Simulation summary

Compound; Space group; System; Method; Remark; Result
Cu3PSe4; P-43m; neutral Se vacancy, 32-atom cell; HSE06 hybrid DFT; -; density of states N(E) averaged over approximately E_F ± 0.4 eV 0.127 states/eV per atom
Al2InZn2; I4/mmm, no. 139; -; r2SCAN meta-GGA; -; average volume per atom 18.3 A^3/atom
Cu6YGe2; P4/mmm, no. 123; -; HSE06 hybrid DFT; -; density of states N(E) averaged over approximately E_F ± 0.4 eV 0.258 states/eV per atom
CoGe2; C2/m, no. 12; -; r2SCAN meta-GGA; -; shortest interatomic distance d_min 2.364 Å
GaZr2(10-10) slab; P6_3/mmc, no. 194; 12.5 Å slab; HSE12s; -; density of states N(E) averaged over approximately E_F ± 0.2 eV 1.028 states/eV per atom
NiPdCaP2(100) slab; I-4m2, no. 119; 8.0 Å slab; DFT (PBEsol); -; work function φ 3.97 eV
kesterite ZnCu2GeS4; I-4, no. 82; Pd_Cu (site 1 of 2), site fraction 1/8; SevenNet-0 (machine-learned potential); -; substitutional energy 0.46 eV
In8PAs7; Pmm2; Se substituting for As (site 5 of 5), 1 in 14; HSE06 hybrid DFT; doubtful: it includes the strain energy of another functional's geometry; substitutional energy 0.23 eV
InZr2N(11-20) slab; R-3m, no. 166; 9.8 Å slab; HSE06 hybrid DFT; doubtful: it includes the strain energy of another functional's geometry; surface energy 1.66 J m⁻²
Al4ZnNi2Hf; I4/mmm, no. 139; W_Hf, site fraction 1/4; r2SCAN meta-GGA; -; density of states N(E) averaged over approximately E_F ± 0.4 eV 0.309 states/eV per atom
CuNi2Hf; I4/mmm, no. 139; Zr_Hf, site fraction 1/8; r2SCAN+rVV10; -; density of states N(E) averaged over approximately E_F ± 0.4 eV 0.386 states/eV per atom
La8SiBi5; I-4, no. 82; neutral Si_i, 28-atom supercell; r2SCAN meta-GGA; -; maximum change in position of a host atom 1.071 Å